Simulation summary

Q: What does HSEsol give for Pb3GeS3Se in Pmmm (remark: doubtful: the gap is so narrow that the bands may be crossed or inverted)?
A: The theoretical band gap E_g is 0.06 eV.

Q: What does PBEsol0 give for AlCdSbSe in R3m, no. 160?
A: The theoretical band gap E_g is 1.73 eV.

Q: What does r²SCAN give for AgCuAu6Sc4 in I4mm, no. 107?
A: The density of states within about 0.4 eV of the Fermi energy is 0.334 states/eV per atom, the largest normal-mode wavenumber at the simulation cell's Brillouin-zone center is 242.4 1/cm and the mixing energy relative to Sc2Au3Ag and Sc2Au3Cu in the P4mm structure is 5.544 meV per atom.

Task: estimate the optB88-vdW result for KIrTe2 in P-3m1.
Answer: cell volume per atom 28.8 Å3/atom

Task: estimate the PET-OMAD-S (machine-learned potential) result for niobium(II) sulfide in P-6m2, no. 187.
Answer: E_f -1.09 eV atom⁻¹

Task: estimate the PET-MAD-S 1.6 (machine-learned potential) result for SiGe3 in Cmcm, no. 63.
Answer: cell volume per atom 22.1 Å3/atom

Task: estimate the HSE result for CuPd2V in I4/mmm, no. 139.
Answer: cell volume per atom 14.2 Å3/atom

Q: What does rVV10 give for MoSe2 in R-3m?
A: The cell volume per atom is 21.0 Å3/atom.

Task: estimate the GGA-PBEsol result for GaInBi2 in R3m (remark: without LO-TO splitting).
Answer: highest optical phonon frequency at Γ 173 1/cm

Task: estimate the optPBE-vdW result for Al2CaTe4 in P4/nbm, no. 125.
Answer: E_f -0.83 eV atom⁻¹

Task: estimate the HSE result for gamma-Si3N4 in Fd-3m (+3% biaxial strain in the (111) plane, other dimensions held).
Answer: lowest zone-centre optic mode frequency (negative when imaginary) 300.2 1/cm

Q: What does OFR2 give for Zn4Te3O in P-43m, no. 215 (remark: doubtful)?
A: The density of states within about 0.2 eV of the Fermi energy is 0.255 states/eV per atom.